DFT results

Compound, Space group, System, Theory, DOS within ~0.4 eV of EF [states/eV per atom]
tetragonal Th2SbN2, I4/mmm, "(001) biaxial strain, ε∥ = -2%", PBEsol, 0.242